First-principles data

When one impact of a neutral 35 eV Ar atom on bare Si0.5Ge0.5(100), with buckled dimers (p(2×2)) (incident along the normal, on a line that passes 0.80 Å from Ge at the top and 1.81 Å from Ge 1.5 Å below the top, slab at 0 K, depths below the host's highest atom, negative above it) is calculated with r²SCAN molecular dynamics (remark: one trajectory, not a mean), the slab KE at t = 29.5 fs is 15.58 eV, the slab KE at t = 37.5 fs is 16.83 eV, the slab KE at t = 60.6 fs is 15.43 eV, the slab KE at t = 102.7 fs is 17.26 eV, the slab KE at t = 135.7 fs is 11.47 eV and the slab KE at t = 182.9 fs is 6.84 eV.